DFT results

Al diffusion along the Σ9 (221)[1-10] symmetric tilt grain boundary in fcc Rh was studied in RPBE (remark: the same calculation in r2SCAN missed its lab check), where its segregation energy from its most stable site in bulk Rh (negative if bound) equals -0.07 eV.